Simulation summary

1. zinc blende cadmium selenide in F-43m, (110) in-plane biaxial strain of +1.6%: r²SCAN hole mass (harmonic mean over directions) 0.232 m_e, energy relative to the unstrained cell 3.201 meV/atom, mean in-plane stress, positive in tension 1.243 GPa [measured: unstrained CdSe (P63mc): hole mass 0.6 m_e]
2. monoclinic HgMg2S2Te in Cm: PBEsol shear modulus (Hill average) 15.20 GPa, Young's modulus (Hill average) 41.39 GPa, Poisson's ratio (Hill average) 0.362, longitudinal speed of sound in a polycrystal 3.903 km/s, transverse speed of sound in a polycrystal 1.817 km/s
3. rhombohedral BrI6Na in R-3m: PBEsol (remark: without LO-TO splitting) top optical phonon 196 cm⁻¹
4. orthorhombic Ba2O5Tl2 in Ima2: mTASK computed band gap 0.00 eV
5. hexagonal GeInP in P63mc, (11-20) in-plane biaxial strain of -1.5%: PET-OMAD-S (machine-learned potential) volume 20.9 Å³ per atom
6. monoclinic H2LuO2S2Y in Pm, (001) in-plane biaxial strain of +2.4%: DSH onset of strong absorption (10 per μm) 5.417 eV, reflectance at 589 nm 12.37 %, refractive index at 589 nm 2.085, extinction coefficient at 589 nm 0.000, extinction coefficient at 193 nm 0.792
7. cubic CdHg3S4 in P-43m, using the Pb3CdS4 cell parameters: r²SCAN reflectance at 589 nm 32.34 %, refractive index at 589 nm 3.221, extinction coefficient at 589 nm 1.107, refractive index at 193 nm 1.858, extinction coefficient at 193 nm 1.217
8. B19 TiPt in Pmma, -2% biaxial strain in the (100) plane: PET-MAD-S 1.6 (machine-learned potential) energy relative to the unstrained cell 14.45 meV/atom, mean in-plane stress, positive in tension -7.932 GPa
9. Co3AgCu3 in Imm2: v2-sregTM density of states within about 0.2 eV of the Fermi level 0.696 states/eV per atom, spin polarisation near the Fermi level -56.58 %, largest spin moment on one atom 1.689 μB
10. rhombohedral BiNiO3 (bismuth nickelate) in R3c, +2% strain along [0001], no Poisson relaxation: PBEsol energy relative to the unstrained cell 1.981 meV/atom, uniaxial stress, positive in tension 3.298 GPa
11. cubic BaBr6Si in Fm-3m: RS-DDH computed band gap 4.07 eV
12. orthorhombic As2In3P in Imm2, (001) in-plane biaxial strain of +1.6%: PBEsol volume 27.6 Å³ per atom